DFT results

trigonal Al<sub>2</sub>AgAu<sub>2</sub>La [P-3m1, no. 164] | r2SCAN | density of states within about 0.2 eV of the Fermi level: 0.465 states/eV per atom
rhombohedral Ni<sub>3</sub>Co(11-20) surface [R-3m, no. 166], 4.9 Å film | HSE06 (remark: doubtful: it includes the strain energy of another functional's geometry) | surface energy: 1.8 J/m2